| Compound | Symmetry | System | Method | Result |
|---|---|---|---|---|
| KLuS2 | #166 | - | WC | ΔHf -2.0 eV per atom |
| Co2Ni4In2BC | #139 | in the Ir2Ni4In2BC lattice | SOGGA11 | density of states within about 0.2 eV of the Fermi energy 0.694 states/eV per atom; spin polarisation near the Fermi level -14.05 %; largest atomic spin magnetic moment 0.874 Bohr magnetons |